{"formula": "ferroelectric Pca2_1 HfO2(001) film sandwiched between Ti-terminated TiN(111) electrodes under short-circuit conditions", "case": "8 cation planes thick, rock-salt TiN strained to fit the film, abrupt single-domain model, polarization counted from cubic fluorite, with 1 O removed for each outermost cation at its top interface", "xc": "LDA on r²SCAN+rVV10 geometries", "remark": "not checked against measurements; electrons in the film probably pin an interface's barrier", "difference between the polarities in the two interfaces' mean electron barrier (polarized up minus down) [eV]": -0.50}
{"formula": "a shorted capacitor of polar (Pca21) ZrO2 (001) between W(110) electrodes", "case": "8 cation planes thick, bcc W strained to fit the film, abrupt single-domain model, polarization counted from cubic fluorite, with 1/2 O removed and 1/2 F added for each outermost cation at its top interface", "xc": "RPBE on r²SCAN+rVV10 geometries", "remark": "not checked against measurements", "difference between the polarities in the two interfaces' mean electron barrier (polarized up minus down) [eV]": -0.10, "energy difference between the polarities (polarized up minus down) [J/m²]": 0.02}
{"formula": "wurtzite AlN(0001) capacitor with short-circuited Pt(111) electrodes", "case": "8 cation planes thick, fcc Pt strained to fit the film, abrupt single-domain model, with 1/3 N removed and 1/3 O added for each outermost cation at its top interface", "xc": "TASK on r²SCAN+rVV10 geometries", "remark": "not checked against measurements; an electrode reconstructed", "difference between the polarities in the two interfaces' mean electron barrier (polarized up minus down) [eV]": -0.42}
{"formula": "short-circuited W(110)/Pca2_1-Hf0.5Zr0.5O2(001)/W(110) heterostructure", "case": "8 cation planes thick, ordered alloy, bcc W strained to fit the film, abrupt single-domain model, polarization counted from cubic fluorite, with Ru in place of the metal of the electrode's first plane at its top interface", "xc": "TASK on r²SCAN+rVV10 geometries", "remark": "not checked against measurements; an electrode reconstructed", "difference between the polarities in the two interfaces' mean electron barrier (polarized up minus down) [eV]": 0.07}